Calculated properties

- Sc₂C₃N₆ in C2/m: r2SCAN (remark: without LO-TO splitting) highest-frequency Γ mode without LO–TO splitting 2105 cm^-1
- Zr₂GeSnO₈ in I4̄: PBEsol (remark: without LO-TO splitting) highest-frequency Γ mode without LO–TO splitting 736 cm^-1
- α-ThSi2-type lanthanum digermanide, [001] axis strained by +1.5%, remaining dimensions unchanged: r2SCAN (remark: without LO-TO splitting) highest-frequency Γ mode without LO–TO splitting 196 cm^-1
- BeZn₃S₄ in I4̄2m: r2SCAN (remark: without LO-TO splitting) highest-frequency Γ mode without LO–TO splitting 515 cm^-1